DFT results

Formula & Space group & Functional & Shear modulus [GPa] & Young's modulus E [GPa] \\
\hline
CeLu2MgN4 & #65 & DFT (r2SCAN) & 105 & 260 \\
Sc4FePd3Sb4 & P-43m & r2SCAN+rVV10 & 51 & 133 \\